Within r²SCAN+D3, C14 TiCr2 in P63/mmc is found to have a net magnetic moment of 0.00 μB/atom. Within PBE0, B2 CoAl in Pm-3m (remark: in its own antiferromagnetic order) is found to have a net magnetic moment of 0.00 μB/atom. Within rev-vdW-DF2, Ni2HfGa in Fm-3m is found to have a net magnetic moment of 0.00 μB/atom. alpha-MnMoO4 in C2/m was studied in BLYP (remark: in its own antiferromagnetic order), where its net magnetic moment equals 0.00 μB/atom. hexagonal Sc5Ga3 in P6_3/mcm was studied in AM05, where its net magnetic moment equals 0.00 μB/atom. orthorhombic FeSO4 in Pnma was studied in revPBE (remark: in its own antiferromagnetic order), where its net magnetic moment equals 0.00 μB/atom. rock salt TiN in Fm-3m was studied in HSE06+D3, where its net magnetic moment equals 0.00 μB/atom. HfRh in Pm-3m was studied in vdW-DF-cx, where its net magnetic moment equals 0.00 μB/atom. Within revPBE+D3, monoclinic TaNi3 is found to have a net magnetic moment of 0.00 μB/atom. tetragonal CeRu2Si2 in I4/mmm was studied in PBEsol (remark: in its own antiferromagnetic order), where its net magnetic moment equals 0.00 μB/atom. D03-ordered Fe3Al was studied in PBEsol, where its net magnetic moment equals 1.44 μB/atom. Experiment gives it a saturation moment per atom of 1.3 μB. Within HSE06, monoclinic Sm2Mn3Sb4S12 in C2/m (remark: in its own antiferromagnetic order; 4f moments left out) is found to have a net magnetic moment of 0.00 μB/atom. tetragonal CsO2 was studied in BEEF-vdW, where its net magnetic moment equals 0.33 μB/atom. perovskite KCuF3 in I4/mcm was studied in r²SCAN-L (remark: in its own antiferromagnetic order), where its net magnetic moment equals 0.00 μB/atom. cubic Laves phase ScCo2 was studied in r²SCAN+rVV10, where its net magnetic moment equals 0.69 μB/atom. hexagonal LaOs2 in P6_3/mmc was studied in vdW-DF3-opt2, where its net magnetic moment equals 0.00 μB/atom. monoclinic K3Mo10O30 in C2/m was studied in AM05, where its net magnetic moment equals 0.00 μB/atom. orthorhombic perovskite NaOsO3 was studied in MS2 (remark: in its own antiferromagnetic order), where its net magnetic moment equals 0.00 μB/atom. uvarovite (Ca3Cr2Si3O12) was studied in r²SCAN+U (remark: in its own antiferromagnetic order), where its net magnetic moment equals 0.00 μB/atom. inverse spinel MgFe2O4 in Imma was studied in HSEsol, where its net magnetic moment equals 0.00 μB/atom. Experimentally, MgFe2O4 (spinel, Fd-3m) has a saturation moment per atom of 0.157 μB. Within PBE, rock salt SmTe in Fm-3m (4f in valence) is found to have a net magnetic moment of 2.98 μB/atom. monoclinic CuMnO2 in C2/m was studied in r²SCAN+D3 (remark: in its own antiferromagnetic order), where its net magnetic moment equals 0.00 μB/atom. alabandite (MnS) was studied in vdW-DF2 (remark: in its own antiferromagnetic order), where its net magnetic moment equals 0.00 μB/atom. Within optB88-vdW, orthorhombic perovskite NaMnF3 (remark: in its own antiferromagnetic order) is found to have a net magnetic moment of 0.00 μB/atom. Within BEEF-vdW, orthorhombic SmCrO3 (remark: in its own antiferromagnetic order; 4f moments left out) is found to have a net magnetic moment of 0.00 μB/atom. V5Si3 in I4/mcm was studied in LAK (remark: in its own antiferromagnetic order), where its net magnetic moment equals 0.00 μB/atom. Within r²SCAN0, cubic UN (remark: in its own antiferromagnetic order) is found to have a net magnetic moment of 0.00 μB/atom. triclinic Ti4O7 in P-1 was studied in revPBE+D3, where its net magnetic moment equals 0.08 μB/atom. paramelaconite (Cu4O3) was studied in PBE+D3 (remark: in its own antiferromagnetic order), where its net magnetic moment equals 0.00 μB/atom. cubic Ru2MnGe in Fm-3m was studied in LAK (remark: in its own antiferromagnetic order), where its net magnetic moment equals 0.00 μB/atom. Within optB88-vdW, ZnMn2O4 in I41/amd (remark: in its own antiferromagnetic order) is found to have a net magnetic moment of 0.00 μB/atom. Within vdW-DF2, cubic CeN in Fm-3m is found to have a net magnetic moment of 0.39 μB/atom.